Relaxed structures from a DFT study of Ge on Si's site at the C core of the Frank partial of vacancy type in SiC (P63mc)

They can include metastable forms and reference structures, such as a clean host or a free molecule. Learned potentials proposed many of the starting structures, and made any amorphous part.

The defect in the dipole's cell (C360GeSi359, charge -2), relaxed in r2SCAN:
720
Lattice="15.9459 -19.0004 0.0069 16.0182 19.0004 0.1043 0 0 12.3107" pbc="T T T"
C 14.196 -6.487 0.045
Si 24.799 -8.031 0.066
C 19.48 -6.545 0.062
Si 15.982 -5.927 0.059
Si 21.237 -5.858 0.066
C 16.029 -4.058 0.087
C 21.251 -3.998 0.079
C 10.708 -3.711 0.062
Si 17.795 -3.433 0.088
Si 12.549 -3.338 0.091
Si 22.991 -3.303 0.07
C 17.867 -1.564 0.11
Si 16.131 -0.933 0.128
Si 21.35 -0.898 0.1
C 16.112 0.931 0.146
C 21.239 0.919 0.137
Si 19.526 1.543 0.129
C 8.984 2.956 0.106
C 14.289 3.412 0.141
C 19.488 3.419 0.113
Si 10.741 3.769 0.14
Si 21.258 3.965 0.103
Si 16.032 4.056 0.125
C 10.693 5.622 0.107
Si 7.118 5.757 0.062
C 21.279 5.839 0.091
C 16.01 5.931 0.105
Si 12.462 6.384 0.107
Si 17.775 6.566 0.097
C 7.128 7.662 0.062
C 12.47 8.261 0.091
C 17.769 8.461 0.083
Si 10.662 8.691 0.084
Si 15.994 9.078 0.085
C 10.664 10.57 0.069
C 12.686 -1.514 0.166
Si 10.976 -0.871 0.224
Si 14.384 1.551 0.177
C 11.077 0.911 0.274
Ge 9.178 1.05 0.409
Si 6.348 0.218 1.226
C 7.995 -3.327 1.407
Si 4.453 -2.314 1.426
C 4.491 -0.363 1.355
Si 0.788 0.322 1.45
C 16.788 -16.753 1.487
C 18.622 -14.2 1.525
C 13.24 -14.035 1.518
Si 15.034 -13.488 1.524
Si 20.408 -13.516 1.549
C 15.047 -11.568 1.547
C 9.734 -11.1 1.528
Si 13.288 -10.823 1.542
C 7.946 -8.392 1.507
Si 11.514 -8.15 1.542
C 6.163 -5.682 1.481
Si 7.969 -5.233 1.465
C 2.627 -2.906 1.458
C 6.353 2.287 1.479
Si 2.665 2.877 1.478
C 20.404 -11.586 1.574
Si 18.61 -10.994 1.562
C 18.599 -9.095 1.578
C 13.268 -8.929 1.556
C 23.925 -8.742 1.603
Si 16.831 -8.454 1.575
Si 22.119 -8.299 1.594
C 16.844 -6.566 1.595
C 22.117 -6.434 1.604
C 11.519 -6.267 1.556
Si 18.611 -5.932 1.603
Si 13.339 -5.832 1.586
Si 23.866 -5.7 1.605
C 18.644 -4.063 1.623
C 13.396 -3.984 1.626
C 23.842 -3.886 1.609
Si 15.182 -3.416 1.631
Si 20.398 -3.397 1.621
Si 9.816 -3.022 1.607
Si 25.487 -2.951 1.607
C 29.113 -2.932 1.597
C 20.484 -1.544 1.638
Si 24.218 -1.066 1.601
Si 18.73 -0.932 1.65
C 30.903 -0.306 1.579
C 25.292 0.466 1.567
Si 27.188 0.526 1.586
C 27.377 2.523 1.604
Si 29.188 3.024 1.605
Si 8.033 3.337 1.631
C 22.098 3.349 1.642
Si 23.885 3.781 1.612
C 8.026 5.24 1.62
C 23.937 5.641 1.616
C 13.371 5.845 1.649
C 18.641 5.929 1.637
Si 25.757 5.995 1.622
Si 9.779 6.109 1.64
Si 15.128 6.537 1.642
Si 20.422 6.494 1.629
C 9.798 7.99 1.625
Si 7.983 8.383 1.605
C 15.123 8.424 1.627
C 20.419 8.383 1.619
Si 23.995 8.713 1.618
Si 13.331 8.947 1.627
Si 18.658 9.07 1.62
C 13.319 10.846 1.612
C 18.642 10.971 1.607
Si 11.51 11.31 1.607
Si 22.202 11.406 1.605
Si 16.859 11.631 1.607
C 11.495 13.222 1.6
C 16.841 13.553 1.594
Si 13.216 14.096 1.598
Si 18.637 14.169 1.585
Si 14.971 16.757 1.581
C 15.272 -1.553 1.668
Si 13.548 -0.914 1.701
C 13.566 0.928 1.732
C 18.672 0.928 1.668
Si 22.193 1.48 1.684
Si 16.949 1.561 1.681
C 11.676 3.326 1.691
C 16.89 3.44 1.664
Si 13.41 3.992 1.677
Si 18.645 4.048 1.652
C 9.941 -1.192 1.802
Si 11.831 1.51 1.789
C 8.748 -0.12 2.1
C 7.271 -0.583 2.615
Si 7.171 -2.528 2.903
Si 3.563 0.302 2.93
C 14.049 -16.691 3.035
Si 15.874 -16.1 3.032
Si 8.847 -7.857 3.046
C 8.832 -5.955 3.022
Si 5.31 -4.957 3.013
C 5.34 -3.014 2.975
C 1.722 -0.327 2.975
C 3.59 2.236 3.007
Si 5.405 2.908 3.028
C 15.919 -14.172 3.058
Si 17.715 -13.556 3.068
Si 12.385 -13.299 3.061
C 17.721 -11.636 3.095
C 12.389 -11.381 3.078
Si 15.945 -10.968 3.09
Si 21.265 -10.879 3.121
Si 10.638 -10.574 3.069
C 15.937 -9.073 3.108
C 21.252 -8.993 3.127
C 10.602 -8.679 3.075
Si 14.179 -8.365 3.101
Si 19.474 -8.43 3.123
Si 24.799 -8.031 3.144
C 14.196 -6.487 3.123
C 19.48 -6.545 3.14
C 24.8 -6.164 3.144
Si 15.982 -5.927 3.137
Si 21.237 -5.858 3.144
Si 10.661 -5.577 3.096
Si 26.519 -5.249 3.146
C 10.708 -3.714 3.141
Si 22.991 -3.303 3.148
C 26.491 -3.325 3.144
Si 28.159 -2.321 3.136
C 23.15 -1.419 3.147
C 28.082 -0.27 3.126
Si 29.961 0.353 3.123
Si 24.454 1.261 3.096
C 24.713 3.1 3.145
Si 26.544 3.317 3.147
C 5.385 4.873 3.081
Si 7.116 5.759 3.145
C 7.127 7.663 3.143
C 10.664 10.569 3.147
C 21.304 10.84 3.146
C 15.975 10.981 3.149
Si 14.175 11.557 3.148
Si 19.539 11.579 3.144
C 14.148 13.496 3.138
C 19.526 13.5 3.127
Si 15.928 14.188 3.132
C 15.905 16.116 3.119
Si 17.726 16.748 3.101
C 16.029 -4.058 3.165
C 21.251 -3.998 3.157
Si 17.795 -3.433 3.165
Si 12.548 -3.337 3.169
C 17.867 -1.564 3.188
C 12.687 -1.511 3.243
Si 16.131 -0.933 3.206
Si 21.35 -0.898 3.178
C 16.113 0.931 3.226
C 21.239 0.919 3.215
Si 19.526 1.543 3.207
C 8.985 2.865 3.187
C 14.289 3.412 3.219
C 19.488 3.419 3.191
Si 10.732 3.75 3.218
Si 21.258 3.965 3.181
Si 16.033 4.056 3.203
C 26.61 5.25 3.159
C 10.688 5.609 3.185
C 21.279 5.839 3.169
C 16.01 5.931 3.183
Si 23.079 6.315 3.157
Si 12.459 6.379 3.185
Si 17.775 6.566 3.175
C 23.078 8.197 3.157
C 12.469 8.257 3.168
C 17.769 8.461 3.161
Si 10.661 8.69 3.162
Si 21.323 8.945 3.156
Si 15.994 9.077 3.163
Si 10.978 -0.87 3.301
Si 14.386 1.551 3.256
C 11.037 0.919 3.351
Si 9.219 1.022 3.479
Si 6.349 0.221 4.304
C 4.49 -0.362 4.433
Si 7.969 -5.231 4.543
C 7.996 -3.324 4.486
C 2.627 -2.905 4.536
Si 4.453 -2.312 4.504
Si 0.788 0.322 4.527
C 16.788 -16.753 4.564
C 18.621 -14.2 4.603
C 13.24 -14.035 4.596
Si 15.034 -13.488 4.602
Si 20.407 -13.517 4.627
C 15.047 -11.568 4.625
C 9.734 -11.1 4.605
Si 18.609 -10.994 4.64
Si 13.288 -10.823 4.62
C 13.268 -8.929 4.634
C 7.946 -8.392 4.585
Si 11.514 -8.15 4.62
C 11.52 -6.267 4.635
C 6.164 -5.68 4.559
C 25.292 0.466 4.645
C 6.349 2.284 4.557
Si 2.664 2.877 4.556
C 20.403 -11.587 4.651
C 18.599 -9.095 4.656
C 23.926 -8.742 4.681
Si 16.831 -8.454 4.652
Si 22.119 -8.299 4.671
C 16.844 -6.566 4.673
C 22.118 -6.435 4.682
Si 18.611 -5.932 4.681
Si 13.339 -5.832 4.664
Si 23.866 -5.7 4.683
C 18.644 -4.063 4.7
C 13.396 -3.982 4.703
C 23.842 -3.886 4.686
Si 15.182 -3.416 4.709
Si 20.398 -3.397 4.699
Si 9.815 -3.014 4.681
Si 25.487 -2.951 4.684
C 29.113 -2.932 4.675
C 15.272 -1.553 4.746
C 20.484 -1.544 4.716
Si 24.218 -1.066 4.679
Si 18.731 -0.932 4.727
C 30.903 -0.306 4.657
Si 27.188 0.526 4.664
C 18.672 0.928 4.746
C 27.377 2.523 4.682
Si 29.188 3.024 4.682
Si 8.036 3.31 4.703
C 22.098 3.349 4.72
C 16.891 3.44 4.742
Si 23.886 3.781 4.69
Si 18.645 4.048 4.729
C 8.03 5.221 4.691
C 23.937 5.641 4.694
C 13.37 5.843 4.727
C 18.641 5.929 4.715
Si 25.757 5.995 4.7
Si 9.778 6.103 4.717
Si 15.127 6.537 4.72
Si 20.422 6.494 4.707
C 9.798 7.986 4.702
Si 7.983 8.383 4.683
C 15.123 8.424 4.705
C 20.419 8.383 4.697
Si 23.995 8.713 4.696
Si 13.33 8.946 4.704
Si 18.658 9.07 4.698
C 13.319 10.845 4.689
C 18.642 10.972 4.685
Si 11.51 11.31 4.685
Si 22.203 11.407 4.683
Si 16.859 11.631 4.685
C 11.495 13.222 4.678
C 16.841 13.553 4.672
Si 13.216 14.096 4.676
Si 18.637 14.169 4.663
Si 14.971 16.757 4.659
Si 13.548 -0.914 4.778
C 13.558 0.928 4.806
Si 22.194 1.48 4.762
Si 16.95 1.561 4.759
C 11.675 3.323 4.769
Si 13.409 3.992 4.755
C 9.945 -1.18 4.87
Si 11.823 1.508 4.865
C 8.757 -0.071 5.122
C 7.277 -0.565 5.689
Si 7.178 -2.516 5.98
Si 3.563 0.303 6.007
C 14.049 -16.691 6.112
Si 15.874 -16.1 6.11
C 15.919 -14.172 6.136
Si 17.714 -13.556 6.146
Si 12.385 -13.299 6.139
Si 10.638 -10.574 6.147
Si 8.847 -7.856 6.123
C 8.833 -5.954 6.1
Si 5.312 -4.954 6.091
C 5.345 -3.008 6.053
C 1.722 -0.326 6.053
C 3.589 2.236 6.085
Si 5.404 2.907 6.106
C 17.72 -11.636 6.173
C 12.389 -11.381 6.155
Si 15.944 -10.968 6.168
Si 21.266 -10.881 6.198
C 15.937 -9.072 6.185
C 21.253 -8.995 6.205
C 10.602 -8.679 6.153
Si 14.179 -8.365 6.179
Si 19.474 -8.431 6.2
Si 24.799 -8.03 6.221
C 14.196 -6.487 6.2
C 19.481 -6.545 6.217
C 24.801 -6.164 6.222
Si 15.982 -5.927 6.214
Si 21.237 -5.858 6.222
Si 10.661 -5.574 6.172
Si 26.519 -5.249 6.223
C 16.029 -4.058 6.243
C 21.251 -3.998 6.235
C 10.707 -3.709 6.216
Si 17.795 -3.433 6.243
Si 12.548 -3.336 6.246
Si 22.991 -3.303 6.226
C 26.491 -3.325 6.222
Si 28.159 -2.321 6.214
C 23.15 -1.419 6.225
C 28.082 -0.27 6.204
Si 29.961 0.353 6.201
Si 24.455 1.261 6.173
C 24.713 3.1 6.222
Si 26.544 3.317 6.225
C 5.385 4.872 6.157
C 26.61 5.25 6.237
Si 7.119 5.75 6.218
C 21.279 5.839 6.246
Si 23.079 6.315 6.235
C 7.129 7.657 6.218
C 23.078 8.197 6.234
C 12.469 8.257 6.246
C 17.768 8.461 6.239
Si 10.661 8.689 6.239
Si 21.324 8.945 6.234
Si 15.994 9.077 6.24
C 10.664 10.568 6.224
C 21.304 10.84 6.224
C 15.975 10.981 6.227
Si 14.175 11.557 6.226
Si 19.539 11.58 6.221
C 14.148 13.496 6.215
C 19.528 13.503 6.205
Si 15.928 14.188 6.21
C 15.905 16.116 6.197
Si 17.726 16.749 6.179
C 17.867 -1.564 6.266
C 12.687 -1.51 6.321
Si 16.131 -0.933 6.284
Si 21.351 -0.898 6.256
C 16.11 0.931 6.302
C 21.239 0.919 6.292
Si 19.527 1.543 6.285
Si 14.382 1.551 6.333
C 8.986 2.866 6.267
C 14.289 3.412 6.296
C 19.488 3.419 6.268
Si 10.732 3.749 6.297
Si 21.258 3.966 6.259
Si 16.032 4.055 6.28
C 10.688 5.608 6.263
C 16.009 5.931 6.261
Si 12.459 6.378 6.263
Si 17.775 6.566 6.252
Si 10.977 -0.869 6.377
C 11.037 0.92 6.431
Si 9.218 1.024 6.545
Si 6.351 0.226 7.377
C 4.491 -0.36 7.51
C 16.788 -16.753 7.642
C 6.165 -5.679 7.636
Si 7.97 -5.23 7.621
C 7.997 -3.322 7.562
C 2.629 -2.904 7.613
Si 4.455 -2.309 7.582
Si 0.788 0.322 7.605
C 6.349 2.285 7.634
Si 2.664 2.877 7.634
C 18.621 -14.2 7.68
C 13.24 -14.035 7.674
Si 15.034 -13.488 7.68
Si 20.407 -13.517 7.704
C 15.047 -11.568 7.702
C 20.403 -11.587 7.729
C 9.734 -11.1 7.683
Si 18.609 -10.994 7.717
Si 13.288 -10.823 7.698
C 18.599 -9.095 7.734
C 13.268 -8.929 7.711
Si 16.831 -8.454 7.73
C 7.946 -8.392 7.662
Si 22.119 -8.299 7.749
Si 11.514 -8.149 7.697
C 11.52 -6.266 7.711
Si 13.339 -5.831 7.741
C 30.903 -0.306 7.734
C 25.292 0.466 7.723
Si 27.188 0.526 7.742
C 16.842 13.554 7.75
Si 18.638 14.17 7.741
Si 14.971 16.757 7.736
C 23.926 -8.743 7.757
C 16.844 -6.566 7.751
C 22.118 -6.435 7.759
Si 18.611 -5.932 7.758
Si 23.866 -5.7 7.761
C 18.644 -4.063 7.778
C 13.396 -3.982 7.781
C 23.842 -3.886 7.764
Si 15.182 -3.416 7.786
Si 20.398 -3.397 7.777
Si 9.816 -3.013 7.758
Si 25.487 -2.951 7.762
C 29.113 -2.932 7.752
C 15.272 -1.553 7.823
C 20.484 -1.544 7.794
Si 24.218 -1.066 7.757
Si 18.73 -0.932 7.805
C 18.672 0.928 7.823
Si 22.194 1.48 7.84
Si 16.95 1.561 7.835
C 27.377 2.523 7.76
Si 29.188 3.024 7.76
Si 8.035 3.311 7.781
C 11.675 3.323 7.847
C 22.098 3.349 7.798
C 16.891 3.44 7.819
Si 23.886 3.781 7.767
Si 13.409 3.991 7.832
Si 18.645 4.048 7.807
C 8.029 5.222 7.769
C 23.937 5.641 7.771
C 13.371 5.843 7.805
C 18.641 5.929 7.792
Si 25.757 5.995 7.778
Si 9.778 6.103 7.794
Si 15.127 6.537 7.798
Si 20.422 6.494 7.784
C 9.798 7.986 7.78
Si 7.983 8.382 7.758
C 15.123 8.424 7.782
C 20.419 8.383 7.774
Si 23.995 8.713 7.774
Si 13.33 8.946 7.782
Si 18.658 9.07 7.775
C 13.319 10.845 7.767
C 18.642 10.972 7.763
Si 11.51 11.31 7.762
Si 22.203 11.407 7.76
Si 16.859 11.631 7.763
C 11.495 13.222 7.755
Si 13.216 14.096 7.753
C 9.946 -1.18 7.946
Si 13.547 -0.914 7.856
C 13.557 0.928 7.884
Si 11.821 1.508 7.945
C 8.758 -0.071 8.187
C 7.279 -0.566 8.758
C 5.345 -3.007 9.13
Si 7.179 -2.516 9.056
C 1.722 -0.326 9.13
Si 3.563 0.304 9.084
C 14.049 -16.691 9.19
Si 15.874 -16.1 9.188
C 15.919 -14.172 9.214
Si 17.715 -13.556 9.224
Si 12.385 -13.299 9.216
C 12.389 -11.381 9.233
Si 15.945 -10.968 9.246
Si 10.638 -10.574 9.224
C 10.602 -8.679 9.23
Si 8.848 -7.856 9.2
C 8.833 -5.955 9.177
Si 10.661 -5.575 9.249
Si 5.312 -4.953 9.168
C 3.589 2.237 9.163
Si 5.405 2.908 9.184
C 5.385 4.874 9.235
C 17.721 -11.636 9.25
Si 21.265 -10.879 9.275
C 15.937 -9.072 9.263
C 21.252 -8.993 9.283
Si 14.179 -8.365 9.256
Si 19.474 -8.43 9.278
Si 24.799 -8.031 9.299
C 14.196 -6.487 9.278
C 19.48 -6.545 9.295
C 24.8 -6.164 9.299
Si 15.982 -5.927 9.292
Si 21.237 -5.858 9.299
Si 26.519 -5.249 9.301
C 16.029 -4.058 9.32
C 21.251 -3.998 9.312
C 10.708 -3.71 9.293
Si 17.795 -3.433 9.321
Si 12.548 -3.336 9.324
Si 22.991 -3.303 9.303
C 26.491 -3.325 9.3
Si 28.159 -2.321 9.291
C 17.867 -1.564 9.343
C 23.15 -1.419 9.302
Si 21.35 -0.898 9.333
C 28.082 -0.27 9.282
Si 29.961 0.353 9.278
Si 24.454 1.261 9.251
C 8.985 2.866 9.345
C 24.713 3.1 9.3
Si 26.544 3.317 9.303
C 19.488 3.419 9.346
Si 21.258 3.965 9.336
C 26.61 5.25 9.315
C 10.688 5.609 9.34
Si 7.116 5.758 9.292
C 21.279 5.84 9.324
C 16.01 5.931 9.338
Si 23.079 6.315 9.312
Si 12.459 6.379 9.34
Si 17.775 6.566 9.33
C 7.127 7.662 9.293
C 23.078 8.197 9.312
C 12.469 8.257 9.324
C 17.769 8.461 9.316
Si 10.661 8.69 9.316
Si 21.324 8.945 9.311
Si 15.994 9.078 9.318
C 10.664 10.569 9.301
C 21.304 10.84 9.301
C 15.975 10.981 9.304
Si 14.175 11.557 9.303
Si 19.539 11.58 9.299
C 14.148 13.496 9.293
C 19.529 13.503 9.282
Si 15.928 14.188 9.287
C 15.906 16.116 9.274
Si 17.727 16.749 9.256
C 12.686 -1.51 9.399
Si 16.131 -0.933 9.361
C 16.112 0.931 9.379
C 21.239 0.919 9.37
Si 19.526 1.543 9.362
Si 14.385 1.551 9.409
C 14.29 3.412 9.373
Si 10.732 3.75 9.375
Si 16.033 4.056 9.357
Si 10.977 -0.87 9.455
C 11.032 0.919 9.51
Si 9.211 1.02 9.615
Si 6.35 0.221 10.453
C 7.998 -3.327 10.638
C 4.49 -0.359 10.587
C 16.788 -16.753 10.72
C 7.946 -8.392 10.74
C 6.164 -5.68 10.714
Si 7.97 -5.233 10.697
C 2.628 -2.905 10.691
Si 4.455 -2.31 10.659
Si 0.788 0.322 10.683
C 6.352 2.288 10.714
Si 2.665 2.877 10.712
C 18.622 -14.2 10.758
C 13.241 -14.035 10.751
Si 15.034 -13.488 10.757
Si 20.408 -13.516 10.782
C 15.047 -11.568 10.78
C 20.404 -11.586 10.806
C 9.734 -11.1 10.76
Si 18.61 -10.994 10.795
Si 13.288 -10.823 10.775
C 18.599 -9.095 10.811
C 13.268 -8.929 10.789
C 23.925 -8.742 10.835
Si 16.831 -8.454 10.807
Si 22.119 -8.299 10.826
Si 11.514 -8.15 10.775
C 16.844 -6.566 10.828
C 22.117 -6.435 10.837
C 11.519 -6.266 10.789
Si 18.611 -5.932 10.836
Si 13.339 -5.832 10.819
Si 23.866 -5.7 10.838
C 23.842 -3.886 10.842
Si 9.817 -3.017 10.836
Si 25.487 -2.951 10.84
C 29.113 -2.932 10.83
Si 24.218 -1.066 10.834
C 30.903 -0.306 10.812
C 25.292 0.466 10.8
Si 27.188 0.526 10.82
C 27.377 2.523 10.837
Si 29.188 3.024 10.838
Si 8.033 3.332 10.85
Si 23.885 3.781 10.845
C 8.027 5.237 10.841
C 23.937 5.641 10.849
Si 7.983 8.383 10.836
C 13.319 10.846 10.844
C 18.642 10.972 10.84
Si 11.51 11.31 10.84
Si 22.203 11.407 10.838
Si 16.859 11.631 10.84
C 11.495 13.222 10.833
C 16.842 13.554 10.827
Si 13.216 14.096 10.831
Si 18.638 14.17 10.818
Si 14.971 16.757 10.814
C 18.644 -4.063 10.855
C 13.396 -3.983 10.858
Si 15.182 -3.416 10.864
Si 20.398 -3.397 10.854
C 15.272 -1.553 10.901
C 20.484 -1.544 10.871
Si 13.547 -0.914 10.935
Si 18.73 -0.932 10.883
C 18.672 0.928 10.901
Si 22.193 1.48 10.918
Si 16.949 1.561 10.913
C 11.677 3.326 10.923
C 22.098 3.349 10.875
C 16.89 3.44 10.897
Si 13.41 3.993 10.909
Si 18.645 4.048 10.885
C 13.372 5.845 10.882
C 18.641 5.929 10.87
Si 25.757 5.995 10.855
Si 9.779 6.109 10.87
Si 15.128 6.537 10.875
Si 20.422 6.494 10.862
C 9.798 7.99 10.857
C 15.123 8.424 10.86
C 20.419 8.383 10.852
Si 23.995 8.713 10.851
Si 13.331 8.947 10.859
Si 18.658 9.07 10.852
C 9.944 -1.184 11.023
C 13.563 0.928 10.958
Si 11.829 1.51 11.018
C 8.742 -0.102 11.232
C 7.275 -0.588 11.826
Si 7.176 -2.526 12.131
Si 5.311 -4.956 12.246
C 5.342 -3.012 12.208
C 1.722 -0.326 12.208
Si 3.564 0.303 12.162
C 3.59 2.236 12.241
C 14.049 -16.691 12.268
Si 15.874 -16.1 12.265
C 15.919 -14.172 12.292
Si 17.715 -13.556 12.301
Si 12.385 -13.299 12.294
C 17.721 -11.636 12.328
C 12.389 -11.381 12.311
Si 15.945 -10.968 12.323
Si 10.638 -10.574 12.302
C 15.937 -9.072 12.34
C 10.602 -8.679 12.308
Si 14.179 -8.365 12.334
Si 8.847 -7.857 12.278
C 8.832 -5.955 12.255
Si 10.661 -5.576 12.328
Si 24.454 1.261 12.329
Si 5.406 2.908 12.261
C 5.387 4.874 12.313
Si 17.726 16.749 12.334
Si 21.265 -10.879 12.353
C 21.252 -8.993 12.36
Si 19.474 -8.43 12.356
C 24.8 -6.164 12.377
Si 26.519 -5.249 12.379
C 26.491 -3.325 12.377
Si 28.159 -2.321 12.369
C 23.15 -1.419 12.38
C 28.082 -0.27 12.359
Si 29.962 0.353 12.356
C 24.713 3.1 12.378
Si 26.544 3.317 12.38
C 26.61 5.25 12.392
Si 23.079 6.315 12.39
C 23.078 8.197 12.389
Si 21.323 8.945 12.389
C 21.304 10.84 12.378
C 15.975 10.981 12.382
Si 14.175 11.557 12.381
Si 19.539 11.579 12.376
C 14.148 13.496 12.371
C 19.527 13.501 12.36
Si 15.928 14.188 12.365
C 15.906 16.116 12.352
